[DFT-PBEsol] hydroxylated α-cristobalite SiO2(101) (single silanols, 4.9 OH/nm²), band of the O-H stretch of OH bonded to Hf (the 2nd highest in wavenumber of 3 such; one mode per cell) at the reacting site before the step Hf-O-H* + AlMe3 → Hf-O-AlMe2* + CH4 (earlier: HfCl4 binds at O-H and loses Cl as HCl, then H2O replaces the grafted group's Cl with OH, releasing HCl (three times)), supercell cross-section 1.6 nm²: d_avg of the bonds involved in the stretching mode = 0.969 Å